{"formula": "zinc-blende Ge0.5Si0.5", "sg": "F-43m, no. 216", "case": "Cr_Ge center, ordered host lattice, charge-neutral defect, N↑ − N↓ = 2", "xc": "r2SCAN", "Cr–Si distance to the 4 nearest Si neighbors [angstrom]": 2.42, "longitudinal force constant Φ_L(Cr–Si) for the 4 Si atoms nearest to Cr [eV/Å²]": 7.2}